Calculated properties

According to DFT-r2SCAN, CeN6Np2Sr3 (C2/m) has a Np spin moment magnitude (with SOC) of 2.46 μB.
At the DFT-r2SCAN level, Co4IrNi7 (P-1) shows a Co spin moment magnitude (with SOC) of 2.03 μB, a Ni spin moment magnitude (with SOC) of 0.76 μB, an Ir spin moment magnitude (with SOC) of 0.66 μB and a total spin magnetic moment with spin-orbit coupling of 13.16 μB per formula unit.
At the DFT-r2SCAN level, AuCoLa2N (P4/mmm) shows a Co spin moment magnitude (with SOC) of 1.50 μB.
At the r2SCAN+rVV10 level, La2NaSe6U (R3) shows a U spin moment magnitude (with SOC) of 1.20 μB.
According to r2SCAN+rVV10, K4La3PuS8 (R-3m) has a Pu spin moment magnitude (with SOC) of 4.57 μB and a total spin magnetic moment with spin-orbit coupling of 4.85 μB per formula unit.
According to DFT-r2SCAN, LaSnV (P4/nmm) has a La spin moment magnitude (with SOC) of 0.29 μB and a V spin moment magnitude (with SOC) of 2.80 μB.
At the r2SCAN+rVV10 level, K4TlCe3Se8 (R-3m) shows a Ce spin moment magnitude (with SOC) of 0.78 μB and a total spin magnetic moment with spin-orbit coupling of 2.36 μB per formula unit.
According to r2SCAN+rVV10, Sr2YUS6 (P21/c) has a U spin moment magnitude (with SOC) of 1.07 μB.
According to DFT-r2SCAN, Ni7Pt5 (P1) has a Ni spin moment magnitude (with SOC) of 0.93 μB, a Pt spin moment magnitude (with SOC) of 0.31 μB and a total spin magnetic moment with spin-orbit coupling of 7.50 μB per formula unit.
According to r2SCAN+rVV10, FrEuBi (P4/nmm) has a Eu spin moment magnitude (with SOC) of 6.93 μB.
According to DFT-r2SCAN, Os2Yb (P63/mmc) has an Yb spin moment magnitude (with SOC) of 0.07 μB.
At the DFT-r2SCAN level, H6MnYb2 (Fm-3m) shows an Yb spin moment magnitude (with SOC) of 0.35 μB and a total spin magnetic moment with spin-orbit coupling of 0.73 μB per formula unit.
According to DFT-r2SCAN, Al2CrHf6 (P-62m) has a Cr spin moment magnitude (with SOC) of 2.54 μB.
According to DFT-r2SCAN, HfMn8Zr3 (R3m) has a Hf spin moment magnitude (with SOC) of 0.16 μB and a total spin magnetic moment with spin-orbit coupling of 4.74 μB per formula unit.
According to DFT-r2SCAN, Ac2CoFe3Si4 (P-4m2) has a Co spin moment magnitude (with SOC) of 1.11 μB.
According to r2SCAN+rVV10, Na2PuTe4U (P2/m) has a U spin moment magnitude (with SOC) of 2.55 μB, a Pu spin moment magnitude (with SOC) of 4.88 μB and a total spin magnetic moment with spin-orbit coupling of 7.75 μB per formula unit.
At the DFT-r2SCAN level, Pt14VZn (P4/mmm) shows a V spin moment magnitude (with SOC) of 1.00 μB.
At the DFT-r2SCAN level, Ge6Rh7Yb4 (Im-3m) shows an Yb spin moment magnitude (with SOC) of 0.30 μB and a total spin magnetic moment with spin-orbit coupling of 0.64 μB per formula unit.
According to r2SCAN+rVV10, FeNi2Te3 (P21/m) has a Fe spin moment magnitude (with SOC) of 3.07 μB and a total spin magnetic moment with spin-orbit coupling of 2.76 μB per formula unit.
According to DFT-r2SCAN, U2Re2C3 (C2/m) has a U spin moment magnitude (with SOC) of 1.35 μB.
According to r2SCAN+rVV10, Br8Li3Pu (C2/m) has a Pu spin moment magnitude (with SOC) of 3.75 μB and a total spin magnetic moment with spin-orbit coupling of 2.94 μB per formula unit.
According to r2SCAN+rVV10, AuBaCeSe2Te (Cmcm) has a Ce spin moment magnitude (with SOC) of 1.01 μB and a total spin magnetic moment with spin-orbit coupling of 0.99 μB per formula unit.
According to r2SCAN+U, manganese tantalate (P2/c) has a Mn spin moment magnitude (with SOC) of 4.18 μB.
According to DFT-r2SCAN, TaNiIr2 (P4/mmm) has a Ni spin moment magnitude (with SOC) of 0.46 μB, an Ir spin moment magnitude (with SOC) of 0.19 μB and a total spin magnetic moment with spin-orbit coupling of 0.68 μB per formula unit.